First-principles data

| Compound | Space group | Case | Functional | Remark | Formation energy per atom [eV atom⁻¹] |
|---|---|---|---|---|---|
| Ge<sub>2</sub>NiPd<sub>2</sub>V | P-4m2 | - | MACE-MPA-0 (machine-learned potential) | - | -0.33 |
| TiVSnS6 | R3 | - | rev-vdW-DF2 | - | -0.91 |
| Hf3RuPd2 | P4/mmm | - | DFT (PBEsol) | - | -0.67 |
| TaTi<sub>2</sub> | P6/mmm | - | DFT (PBEsol) | - | 0.07 |
| CuSScSe | C2/m | - | PET-OMat-S+D3(BJ) (machine-learned potential) | - | -1.25 |
| Mo<sub>6</sub>Ta<sub>5</sub>Zr | Immm | - | PET-OMat-S (machine-learned potential) | - | -0.13 |
| FeCoNi3Pt3 | C2/m | - | r2SCAN+rVV10 | - | -0.17 |
| NiSnBi | R-3m | - | DFT-LDA | doubtful: it includes the strain energy of another functional's geometry | 0.01 |
| Cd<sub>8</sub>S<sub>2</sub>Se<sub>3</sub>Te<sub>5</sub>Zn<sub>2</sub> | C2 | - | DFT-LDA | doubtful: it includes the strain energy of another functional's geometry | -0.40 |
| Ca<sub>2</sub>In<sub>3</sub>MgSr<sub>2</sub> | R3m | - | r2SCAN+SOC | doubtful: it includes the strain energy of another functional's geometry | -0.45 |
| Se<sub>4</sub>Sn<sub>3</sub> | R-3m | 2D sheet, 1L | r2SCAN+rVV10 | - | -0.38 |
| BaPdInSn2 | I4mm | - | r2SCAN+SOC | doubtful: it includes the strain energy of another functional's geometry | -0.67 |